Computed values

At the r2SCAN+rVV10 level, the reaction Si-H* + SiMe3(NMe2) → Si-NMe2* + SiHMe3 (SiMe3(NMe2) = (dimethylamino)trimethylsilane) on (0001) surface of β-Si3N4 bearing 6.0 Si-H bonds and 6.0 NH groups per square nanometer (1.50 nm² cell) shows a Si-N distance at the transition state (a bond that the reaction forms) of 1.93 Å, a Si-H distance at the transition state (a bond that the reaction forms) of 1.61 Å, a Si-H distance at the transition state (a bond that the reaction breaks) of 2.10 Å, a Si-N distance at the transition state (a bond that the reaction breaks) of 2.05 Å, a lower bound on the transition state's imaginary frequency of 191 cm-1 and a zero-point correction to the transition-state energy (relative to the separated reactants) of 0.07 eV.
According to PBEsol on r2SCAN geometries, substitutional Fe solute on the Sc site at a coherent (111) twin boundary in cubic Al3Sc (scandium trialuminide) (Pm-3m) (remark: not checked against measurements; the reference site may not be converged) has a segregation energy (on the site nearest the fault plane, negative if bound) of -0.012 eV and a segregation energy (on the lowest site near the fault, negative if bound) of -0.200 eV.
According to ωB97X-D3(BJ), the transition state of the gas-phase reaction HfCpCl3 + SiH(OSiH3)3 → HfHCpCl2 + SiCl(OSiH3)3 (singlet path; second reactant: a molecular model of a hydride; surface modeled: silica) (remark: another of the model's groups binds in the highest saddle, which may lie too low) has a Hf-Cl distance (breaking bond) of 2.70 Å, a Hf-Cl Mayer bond order (breaking bond) of 0.44, a Si-H distance (breaking bond) of 1.59 Å, a Si-H Mayer bond order (breaking bond) of 0.57, a Hf-H distance (forming bond) of 2.01 Å and a Hf-H Mayer bond order (forming bond) of 0.36.
According to HSE06+rVV10 on r2SCAN+rVV10 geometries, a single Pd atom on free-standing 1L 1H-MoS2 with one S vacancy in the upper face at ε = +4% (biaxial tension) (remark: the same calculation in r2SCAN+rVV10 missed its lab check) has a binding energy (at its deepest site, against the free atom, positive if bound) of 4.43 eV, an energy relative to the free atom (at the transition state for passing through) of -1.35 eV, an energy relative to an adatom on the pristine sheet (at its deepest site) of -2.05 eV and an energy relative to an adatom on the pristine sheet (at the transition state for passing through) of 1.03 eV.
According to LAK on r2SCAN geometries, an O atom (bonded to 1 In and 3 Zn; 3.71 Å from the defect) at an O vacancy (charge 0; the missing O was bonded to 2 In and 1 Ga; nearest metals Ga at 1.5 Å, In at 1.8 Å, In at 2.5 Å, Ga at 3.4 Å and Zn at 3.5 Å) in amorphous In-Ga-Zn-O (In:Ga:Zn = 3:1:2) (remark: such values missed their lab check; a learned potential made the glass) has a quadrupole coupling C_Q of ¹⁷O of 2.66 MHz.
According to CCSD(T)//ωB97X-D3(BJ), dissociative electron attachment to gas-phase TiF2(NH2) producing TiF2⁻ and NH2 (remark: not checked against measurements) has a thermochemical threshold energy at 0 K of 3.15 eV.
At the ωB97M(2)//PBE0-D3(BJ) level, the gas-phase reaction SbCl2 → SbCl + Cl shows a bond dissociation enthalpy at 298 K of 313.1 kJ/mol.
According to r2SCAN+rVV10 on rev-vdW-DF2 geometries, an ordered monolayer of the carboxylic acid C19H38O2 (R-COOH → RCOO* + H*, R = octadecyl, H* on a surface anion) on bare monoclinic ZrO2(-111) (2.25 molecules per nm², 1 per cell) (remark: not checked against measurements) has a reaction energy per molecule (from the uncoated surface and the gas, negative if favourable) of -4.00 eV.
According to ωB97X-D3(BJ), gaseous CoMe(CO)2⁻ (doublet, anion of: dicarbonyl(methyl)cobalt) has a lowest Hirshfeld spin population on one carbonyl ligand of -0.20 and a highest Hirshfeld spin population on one carbonyl ligand of -0.17.
According to r2SCAN with semicore states, an O atom (bonded to 2 Ga and 1 Zn at 1.86 to 1.91 Å) in amorphous InGaZnO4 with a low mass density of 4.75 g cm⁻³ (defect-free, quenched sample 3) (remark: such values missed their lab check; a learned potential made the glass) has a quadrupole coupling C_Q of ¹⁷O of 4.62 MHz.
At the BEEF-vdW on rev-vdW-DF2 geometries level, an ordered monolayer of the phosphonic acid C10H6F17O3P (R-PO(OH)2 → RPO3H* + H*, R = 1H,1H,2H,2H-perfluorodecyl, H* on a surface anion) on clean α-Al2O3(0001) surface (remark: this kind of calculation missed its lab check; at one density or more, protons moved, so the layer isn't quite the equation's product; at one density or more, includes a rearrangement of the surface) shows a packing density with the lowest energy per molecule (out of 2.04, 2.56 and 3.41) of 2.04 molecules/nm².
At the r2SCAN + T-matrix and Boltzmann transport level, the point defect F_P in InP (indium(III) phosphide) (charge +2, F relaxed off the site, no free-carrier scattering, 1e20 defects/cm³) (remark: this method missed its lab check on dopants that give free carriers; the defect's scattering is probably a little low; rough, as a distortion around the defect is nearly unstable) shows a lattice thermal conductivity at 300 K (with only the defect's force-constant change) of 13.6 W/(m K).
According to rev-vdW-DF2//r2SCAN+rVV10, a full inhibitor layer of pyrrole (bound by pyrrole → C4H4N* + ½ H2) on TiN(100) (clean surface) (1.78 nm² cell, 3.9 molecules per nm²) (remark: r2SCAN+rVV10 missed its lab check on layers' densities and losses) has a mean reaction energy per molecule of -0.91 eV and a reaction energy of putting back the most weakly held molecule of -0.85 eV.
At the DFT (PBEsol) level, wurtzite-structure Al0.67Sc0.33N with 33.3% of its cation sites occupied by Ga (stress-free, one quasi-random Sc16Al16Ga16N48 cell, lowest unconstrained path found for polarization reversal in 48 formula units) (remark: not checked against measurements) shows a switching barrier of 68.3 meV per formula unit.
At the r2SCAN-D4//ωB97X-D3(BJ) level, gaseous ZnF2 (name: zinc difluoride) (remark: this method's mean absolute error is over its lab check's limit) shows a vertical ionization energy of 12.83 eV.
At the r2SCAN meta-GGA level, an O vacancy near the interface of amorphous HfO2 on amorphous Al2O3 (0.9 Å into the amorphous HfO2 from interface 1, total charge 0, reaction: among the atoms of the O vacancy + H2, a step that breaks Hf-H, Hf-H and Al-H and forms Hf-H, Hf-H and Al-H) (remark: one path at one site in one model; not checked against measurements) shows an energy of the initial state relative to the neutral site alone and H2 in the gas of -0.90 eV and an energy of the final state relative to the neutral site alone and H2 in the gas of -0.90 eV.
At the LC-ωPBE-D3(BJ)/SMD//B3LYP-D4 with no outer waters level, the aqueous conversion of [Mg(OH)2(H2O)4] (distorted octahedral, singlet) to [Mg(OH)2(H2O)2] (tetrahedral, singlet) (balanced by liquid water) (remark: not checked against measurements) shows a standard Gibbs energy change at 25 °C of -20.5 kJ/mol.
According to harmonic transition-state theory on rev-vdW-DF2, the reaction Ru(CH3)Cp(CO)2* → Ru(CH3)Cp(CO)* + CO* on Ru(0001) (remark: this method missed its lab check on barriers; the saddle has no imaginary mode on a rigid slab; it probably has a faster way to split) has a log10 of the forward rate constant in s⁻¹ (200 °C) of 10.9, a log10 of the forward rate constant in s⁻¹ (300 °C) of 11.2, a log10 of the forward rate constant in s⁻¹ (400 °C) of 11.5, a log10 of the backward rate constant in s⁻¹ (300 °C, per site at unit coverages) of 5.5 and a log10 of the reaction probability per collision from the gas (300 °C) of 0.0.
According to r2SCAN meta-GGA, wurtzite-type Al0.75Sc0.25N doped with zinc on 8.33% of the cation sites and oxygen on 8.33% of the anion sites (stress-free, one quasi-random Al32Sc12Zn4N44O4 cell) (remark: the same calculation in r2SCAN+rVV10 missed its lab check) has an electromechanical coupling kt² of 16.2 %.
According to r2SCAN+rVV10//rev-vdW-DF2, the dissociation of adsorbed CH3C(O)O into adsorbed CH2C(O)O and H on Mo(321) (remark: not checked against measurements) has a reaction energy (each species adsorbed separately) of -0.45 eV.
At the rev-vdW-DF2 level, the band of the rock of CH3 bonded to C (mixed with the wag of CH2 bonded to C and Si; one mode per cell) at the reacting site after the step O-H* + Si(nPr)(OMe)3 → O-Si(nPr)(OMe)2* + MeOH on α-cristobalite SiO2(101) surface with 4.9 single silanol groups per nm² (1.6 nm² cell) (remark: such values missed their lab check in r2SCAN+rVV10; the product may have lower forms) shows a harmonic wavenumber of 1013 cm-1.
At the PBEsol ΔSCF on r2SCAN+rVV10 geometries level, a Si atom (bonded to 3 H, and to O of the surface) of intact adsorbed SiH4 on HfO2(-111) (monoclinic, hydroxylated, 2.3 terminal OH nm⁻² + 2.3 bridging OH nm⁻²) (coverage 0.76 per nm²) (remark: not checked against measurements) shows a core-level Si 2p3/2 binding-energy shift (relative to Si bonded to 4 H in gaseous SiH4) of -1.23 eV.
At the r2SCAN meta-GGA level, off-center C_Ni in cubic NiSi2 (nickel disilicide) (Fm-3m) (remark: not checked against measurements; the real crystal may never be dilute in its defects) shows a formation energy relative to that of C's most stable site (extreme Ni-rich limit, where a native defect costs no energy) of 0.00 eV, a formation energy relative to that of C's most stable site (extreme Si-rich limit, where a native defect costs no energy) of 0.00 eV and a formation energy relative to that of C's most stable site (chemical potentials midway between their two extremes) of 0.00 eV.
At the PBEsol on r2SCAN+rVV10 geometries level, Mg substituting for Al at the 180° domain wall on (21-30) in wurtzite AlN (an IDB* with a kink every 2½ cells, whose step moves those kinks, charge -1, one defect per 82 Å² of wall) (remark: not checked against measurements) shows a barrier for the same area of wall without the defect of 0.940 eV.